Computed values

compound; space group; method; remark; result
CsAs4N3O6; P6/mmm; MACE-MPA-0 (machine-learned potential); doubtful: it includes the strain energy of another functional's geometry; formation energy -1.1 eV/atom
Ge2MgSSe2; P-3m1; SCAN+rVV10; -; volume 21 Å³/atom